Crystal & Functional & Square root of the per-axis mean-square displacement (MSD) of K at 0 K [Å] & Square root of the per-axis mean-square displacement (MSD) of O at 0 K [Å] & Square root of the per-axis mean-square displacement (MSD) of Br at 0 K [Å] \\
\hline
anti-K2NiF4-type K$_{4}$OBr$_{2}$ & r2SCAN+rVV10 & 0.073 & 0.066 & 0.060 \\